Computed values

rutile TiO₂ codoped with 1 Ga_Ti and 1 Cl_O per 16 f.u., lowest arrangement found, stress-free, space group Cm, the ideal rutile cell's axes a ≤ b, single domain at 0 K and fixed strain by PBEsol (remark: the same calculation in r2SCAN+rVV10 missed its lab check; the rutile cell can't hold a distortion that may lower it; the cell is polar, so this may be a frozen ferroelectric's response; undoped rutile TiO2 comes out much too soft) → εr along c between E = −1 and +1 MV/cm 227, change in c-axis polarization on applying 1 MV/cm along c with the stiffer polarity 18.12 μC cm⁻², dielectric energy density at 1 MV/cm along the stiffer of the ±c directions 8.50 J/cm³, induced dipole moment per unit volume at 1 MV/cm along +c or −c, whichever is dielectrically softer 21.82 μC cm⁻², c-axis energy storage density (ESD) at 1 MV/cm for the softer polarity 10.39 J/cm³